When [Ga(C3H5O3)(H2O)4]2+ in water (octahedral, singlet, ligand bound by 1 alcohol OH and 1 carboxyl O, protonated at coordinated alcohol O; ligand, in any protonation state: L-lactate) is calculated with B3LYP-D4/C-PCM with no outer waters, the d(Ga–O_carboxyl) is 1.913 Å, the bond length from Ga to the ligand's alcohol OH is 2.017 Å, the r_min(Ga–O_water) is 1.996 Å and the length of the longest gallium–water bond is 2.022 Å.
We ran B3LYP-D4/C-PCM with no outer waters on Ga(C4H4O4)(H2O)5⁺ (aq) (octahedral, singlet, ligand bound by 1 carboxyl O; ligand, in any protonation state: succinate) and found that its d(Ga–O_carboxyl) is 1.936 Å, its r_min(Ga–O_water) is 1.991 Å and its length of the longest gallium–water bond is 2.027 Å.
When the neutral complex [Ga(C3H2O4)(OH)(H2O)3] in water (octahedral, singlet, ligand bound by 2 carboxyl O; ligand, in any protonation state: malonate) is calculated with B3LYP-D4/C-PCM with no outer waters, the d(Ga–O_carboxyl) is 1.950 Å, the Ga–O(hydroxide) bond distance is 1.859 Å, the r_min(Ga–O_water) is 2.099 Å and the length of the longest gallium–water bond is 2.115 Å.